Calculated properties

AlIrMo₅Ru (Pmm2), neutral Ir vacancy (V_Ir), 32-atom supercell by DFT-r2SCAN → electronic density of states near the Fermi level (within about 0.4 eV) 0.712 states/eV per atom
Ti4NbCN4 (R3m), neutral N vacancy (site 4 of 4), 40-atom cell by DFT-HSE06 → electronic density of states near the Fermi level (within about 0.4 eV) 0.317 states/eV per atom
Rb5K3Th2Se8 (P1) by DFT-PBEsol → formation energy -1.34 eV atom⁻¹
epsilon-NNi₃, S replacing N (S_N), 25% S substitution by vdW-DF-cx → electronic density of states near the Fermi level (within about 0.4 eV) 0.660 states/eV per atom
TaVPd6 (P4/mmm) by DFT-PBEsol (remark: doubtful: the average over energy may be far from the value at the Fermi level itself, and can even change the other way) → spin polarization near the Fermi level 80.55 %
Fe₂MnNi(112̄0) surface (R3̄m), 6.1 Å thick film by HISS → calculated bandgap energy 0.00 eV
Pt₄SSe₄Te₃ (P1), Sb replacing Pt (Sb_Pt) (next to 1 S, 1 Se and 4 Te), on 1 of 8 sublattice sites by rVV10 → a-axis length 3.901 Å, length of lattice vector b 6.769 Å, unit cell dimension c 11.69 Å, mean distance between the dopant and its 6 nearest neighbours 2.872 Å, change in average atomic volume 3.609 %
TaRu2Fe (Fm-3m), (110) surface, 4.3 Å film by vdW-DF2 → WF 4.83 eV
B₂Mo₃ (P4/mbm), La replacing Mo (La_Mo) (12-fold site), on 1 of 18 sublattice sites by DFT-r2SCAN → electronic density of states near the Fermi level (within about 0.4 eV) 0.551 states/eV per atom
Pd3CuAu4 (Cmmm) by DFT-HSE06 (remark: doubtful: it includes the strain energy of another functional's geometry) → formation energy -0.15 eV atom⁻¹
SrIr2In2 (P4/nmm), neutral In-on-Ir antisite (4-fold site), 30-atom cell, from the pure elements by optPBE-vdW (remark: doubtful: it includes the strain energy of another functional's geometry) → formation energy E_f 0.49 eV
ordered Hg₀.₅Zn₀.₅S(112̄0) surface (R3m), 7.9 Å thick film by DFT-HSE06 → E_vac − E_CBM 4.11 eV
Ni₆SbTe₂ (I4mm) by DFT-PBEsol → electronic density of states near the Fermi level (within about 0.4 eV) 0.719 states/eV per atom
Cu₃Nb₄ (Cmmm), Co replacing Cu (Co_Cu), on 1 of 12 sublattice sites by DFT-HSE06 → electronic density of states near the Fermi level (within about 0.4 eV) 0.716 states/eV per atom
Ag₂AlTe₃ (Cc) by DFT (LDA) → electronic density of states near the Fermi level (within about 0.4 eV) 0.492 states/eV per atom
Ta3In (P4/mmm) by HISS → calculated bandgap energy 0.00 eV
Bi₃Ge₂SbTe₈ (Cm) by PET-MAD-S 1.6 (machine-learned potential) (remark: doubtful: it includes the strain energy of another functional's geometry) → mixing energy relative to GeSb₂Te₄ and GeBi₂Te₄ in the R3m structure 0.012 meV atom⁻¹
Al₃Pt₂Rh(110) surface (P4/mmm), 8.2 Å thick film by r2SCAN+SOC → WF 4.97 eV
CrMn₂Pt (P4/mmm) by v2-sregTM (remark: doubtful) → electronic density of states near the Fermi level (within about 0.4 eV) 0.859 states/eV per atom, spin polarization near the Fermi level -32.39 %, largest on-site spin moment 2.496 μB
ZrPtIn (F-43m), neutral Pt-on-In antisite, 24-atom cell by DFT-PBEsol → electronic density of states near the Fermi level (within about 0.4 eV) 1.109 states/eV per atom
CSi₅ (P6̄m2), O replacing C (O_C), 25% O substitution by DFT (LDA) → electronic density of states near the Fermi level (within about 0.4 eV) 0.139 states/eV per atom
Y8Si5As (I-4), neutral Y vacancy (site 2 of 2), 28-atom cell, from the pure elements by GAM (remark: doubtful: it includes the strain energy of another functional's geometry) → formation energy E_f 3.17 eV
ordered Zr₀.₆₂₅Ti₀.₃₇₅N (P4/mmm), W replacing Zr (W_Zr) (site 1 of 3), 10% W substitution by DFT-PBEsol → electronic density of states near the Fermi level (within about 0.4 eV) 0.395 states/eV per atom
CaHf4Zn5 (P4/mmm), (110) surface, 9.4 Å film by DFT-PBEsol → WF 3.96 eV